| Crystal | Space group | System | Theory | Result |
|---|---|---|---|---|
| Ag<sub>3</sub>InSnBi | R3, no. 146 | - | r²SCAN | density 9.341 g/cm³; average nearest-neighbor distance 2.971 angstrom; cell parameter a 5.886 angstrom; cell length c 13.62 angstrom; average nearest-neighbor distance at the 8-coordinate Ag site 2.999 angstrom |
| Si4H11NO2Te | Pmn21 | - | r²SCAN+D3(BJ) | density 1.880 g/cm³; average nearest-neighbor distance 1.506 angstrom; cell parameter a 8.178 angstrom; unit cell dimension b 10.37 angstrom; cell length c 6.188 angstrom; average nearest-neighbor distance at the 3-coordinate Si site 1.695 angstrom |
| Mo<sub>3</sub>MnIn<sub>2</sub>C<sub>2</sub> | P3m1, no. 156 | - | r²SCAN | density 8.613 g/cm³; average nearest-neighbor distance 2.305 angstrom; cell parameter a 3.113 angstrom; cell length c 13.70 angstrom; mean first-shell distance at the In site 3.108 angstrom |
| LiLu<sub>2</sub>NbO<sub>6</sub> | P2<sub>1</sub>/c, no. 14 | - | HSE06 | density 7.749 g/cm³; average nearest-neighbor distance 2.022 angstrom; cell parameter a 5.256 angstrom; unit cell dimension b 5.504 angstrom; cell length c 9.433 angstrom; conventional unit cell angle β 121.0 degrees |
| In<sub>3</sub>Al<sub>3</sub>As<sub>2</sub>Sb<sub>4</sub> | P3m1, no. 156 | - | r²SCAN | density 4.888 g/cm³; average nearest-neighbor distance 2.637 angstrom; cell parameter a 4.385 angstrom; cell length c 21.68 angstrom; average nearest-neighbor distance at the 4-coordinate In site 2.723 angstrom |
| YRhC | P4<sub>2</sub>/mmc, no. 131 | - | r²SCAN | density 6.856 g/cm³; average nearest-neighbor distance 2.123 angstrom; cell parameter a 3.819 angstrom; cell length c 6.770 angstrom; average nearest-neighbor distance at the 2-coordinate Rh site 1.909 angstrom |
| SrSnSe<sub>2</sub> | Pmc2<sub>1</sub>, no. 26 | - | r²SCAN | density 5.010 g/cm³; average nearest-neighbor distance 2.878 angstrom; cell parameter a 4.342 angstrom; unit cell dimension b 4.441 angstrom; cell length c 12.52 angstrom; shortest interatomic distance involving Sn 2.774 angstrom |
| monoclinic C2 Co1 Ni1 | Pm | - | PBEsol | density 7.596 g/cm³; average nearest-neighbor distance 1.708 angstrom; cell parameter a 3.606 angstrom; unit cell dimension b 2.521 angstrom; cell length c 3.733 angstrom; conventional unit cell angle β 114.2 degrees |
| Nb6PdPt | Pm-3 | - | r²SCAN | density 10.32 g/cm³; average nearest-neighbor distance 2.650 angstrom; cell parameter a 5.171 angstrom; average nearest-neighbor distance at the 14-coordinate Nb site 3.005 angstrom |
| Nb4CoPt3Si4 | Pm | - | r²SCAN | density 10.64 g/cm³; average nearest-neighbor distance 2.462 angstrom; cell parameter a 6.415 angstrom; unit cell dimension b 3.759 angstrom; cell length c 7.304 angstrom; conventional unit cell angle β 90.38 degrees |
| BaGa<sub>2</sub>GeO<sub>6</sub> | R-3, no. 148 | R-3-type order, 33% pairs of dissimilar atoms | HSE06 | density 5.156 g/cm³; average nearest-neighbor distance 1.972 angstrom; cell parameter a 5.060 angstrom; cell length c 38.82 angstrom |
| C<sub>2</sub>H<sub>6</sub>Mg | P2<sub>1</sub>/c, no. 14 | - | rVV10 | density 1.174 g/cm³; average nearest-neighbor distance 1.223 angstrom; cell parameter a 6.821 angstrom; unit cell dimension b 7.542 angstrom; cell length c 6.575 angstrom; conventional unit cell angle β 114.6 degrees |